{"formula": "cubic BAs", "observed": "refractive index = 3.29 (zincblende, 298 K)", "xc": "an independent-particle absorption spectrum (r2SCAN, shifted to G0W0's gap)", "computed absorption onset relative to the band gap [eV]": 2.24, "Δn at 589 nm": 0.000, "index of refraction n for 589 nm light": 3.01}
{"formula": "lithium titanium sulfide (Li₂TiS₃)", "sg": "Fddd", "xc": "r²SCAN", "electronic dielectric constant": 9.10, "lowest optical phonon frequency at Γ [cm^-1]": -64, "maximum zone-center phonon frequency with LO-TO splitting [cm^-1]": 410}
{"formula": "cadmium zinc telluride (CdZn₃Te₄)", "sg": "I-42m", "case": "carriers: electrons", "xc": "a model fitted to full electron-phonon transport (PBEsol, on bands fitted to HSE06's, with spin-orbit coupling)", "highest direction-averaged electron power factor (PF), modelled by a fit to full matrix elements [μW/(cm K²)]": 8.7}
{"formula": "yttrium gold telluride (YAuTe₂)", "sg": "P3m1", "case": "temperature: 900, bands: hse06, carriers: holes, doping: 19", "xc": "perturbation theory (r2SCAN)", "electronic relative permittivity ε_el provided to AMSET": 12.9}
{"formula": "tin tungsten oxide (Sn₃W₂O₉)", "sg": "C2", "xc": "r2SCANh", "magnetic moment [μB per atom]": 0.0}
{"formula": "calcium neptunium oxide (CaNpO₄)", "sg": "Cmmm", "xc": "r2SCAN+U", "ΔH_f [eV atom⁻¹]": -3.2}
{"formula": "orthorhombic SiSe2", "sg": "Ibam", "xc": "the study of doping limits (r2SCAN+rVV10, against HSE06's band edges)", "p-type doping limit relative to the valence band maximum [eV]": -1.01}
{"formula": "praseodymium terbium telluride (PrTbTe₂)", "sg": "R-3m", "xc": "r2SCAN+rVV10, for the best-conducting or the mean polarisation", "remark": "above a zero of ε1 at 2.23 eV that is too damped to count", "lowest plasmon energy ħω_p (highest-conductivity or averaged polarization) [eV]": 10.63}
{"formula": "C10H17", "sg": "P-1", "xc": "HSE06+D3", "computed min. direct gap [eV]": 3.58, "crystallographic density D_x [g/cm³]": 1.09, "energy above the lowest-energy combination of other phases [meV atom⁻¹]": 77}
{"formula": "Nb2N", "sg": "Pbcn", "xc": "r²SCAN", "mean atomic volume [Å³ per atom]": 13}
{"formula": "Ba₂SiO₃(CN₂)", "sg": "P-62m", "xc": "PBE0", "computed band gap E_g [eV]": 5.3}
{"formula": "GeSiB₃₉As₃₉", "sg": "Pmm2", "xc": "HSE06", "mean atomic volume [Å³ per atom]": 14}